Simulation summary

When an As dangling bond with one As, one Ga and one In back-bond near the Al2O3/As-terminated In0.5Ga0.5As(001) interface (1.4 Å into the In0.5Ga0.5As from interface 2, the lower As-terminated (001) face of In0.5Ga0.5As against Al2O3, total charge 0, reaction: As• + HCl → As-Cl + H) is calculated with r2SCAN (remark: one path at one site in one model; not checked against measurements), the total-energy change from separated reactants to separated products is 1.85 eV.
When the •Si≡Si3 defect near the Al2O3/Si(001) interface (0.9 Å into the Si from interface 1, the upper (001) face of Si against Al2O3, total charge 0, reaction: Si• + H2 → Si-H + H) is calculated with r²SCAN+rVV10 (remark: one path at one site in one model; the bonds that change differ from those named; the same calculation in HSE06 missed its lab check), the total-energy change from separated reactants to separated products is 1.48 eV.